N on O's site next to N on O's site in HfO2 (Pca21) (charge +1, spin 1/2, on the O site with 3 Hf at a mean 2.10 Å and the O site with 3 Hf at a mean 2.10 Å, about C1 symmetry, nucleus: Hf with 6 O at 2.10 to 2.31 Å and 1 N at 2.17 Å, 3.04 Å from the atom with the most spin) was studied in HSE (remark: the electron may be partly the host's own; the isotropic part lacks core polarization), where its principal component of A(¹⁷⁷Hf) with the smallest absolute value equals 76.1 MHz, its ¹⁷⁷Hf A-tensor eigenvalue of intermediate magnitude equals 76.8 MHz and its hafnium-177 hyperfine interaction tensor eigenvalue farthest from zero equals 96.9 MHz.
Within transition-state theory on HSE06-D3(BJ)//r2SCAN+rVV10, the etch step (*O)Si(CH3)3 + HF(g) + HF(g) → (*O)SiF(CH3)2 + CH4(g) + HF(g) (HF replacing CH3, with a second HF as the proton's relay) on SiO2(101) (α-cristobalite) with a trimethylsilyl (TMS) coverage of 2.4 nm⁻², bound through O, and an OH coverage of 2.4 nm⁻² (periodic surface cell, 1.63 nm² in area) (remark: r2SCAN+rVV10 missed its lab check on barriers; a higher saddle may lie on the way) is found to have a log10(k/s⁻¹) from the adsorbed state at 25 °C of -21.5, a log10(k/s⁻¹) from the adsorbed state at 250 °C of -6.8 and a log10(k/s⁻¹) from the adsorbed state at 600 °C of 1.0.